diamond (carbon), substitutional barium (Ba_C), BTE-RTA, T = 300 K, q = -2, n_def = 1e20 cm⁻³, carrier-phonon scattering not included | r2SCAN + T-matrix and Boltzmann transport (remark: this method missed its lab check on dopants that give free carriers) | phonon frequency (below which 50% of the heat is carried): 11 THz | phonon mean free path (below which 50% of the heat is carried): 140 nm
Si (silicon), substitutional strontium (Sr_Si), q = +1, spin 1/2, with off-center relaxation of Sr, defects at 1×10²⁶ m⁻³, 300 K, single-mode relaxation-time approximation, phonon-electron scattering omitted | r2SCAN + T-matrix and Boltzmann transport (remark: this method missed its lab check on dopants that give free carriers; leaves out scattering by the defect's spin or reorientation; rough, as its spin state depends on the k-points; rough, as an atom is too loosely held to be harmonic) | phonon frequency (below which 50% of the heat is carried): 1.9 THz | phonon mean free path (below which 50% of the heat is carried): 170 nm
bixbyite indium oxide, sodium substituting for indium (Na_In), 1 × 10²⁰ cm⁻³ defects in the -2 charge state on C2 indium sites, relaxation time approximation at 300 K, excluding phonon scattering by free carriers | HSE06 (partly with r2SCAN force constants) + T-matrix and Boltzmann transport (remark: the same calculation in r2SCAN missed its lab check on dopants that give free carriers; the defect's scattering is probably a little low; the change in the bonds probably reaches beyond the atoms calculated) | phonon frequency (below which 50% of the heat is carried): 1.5 THz | phonon mean free path (below which 50% of the heat is carried): 120 nm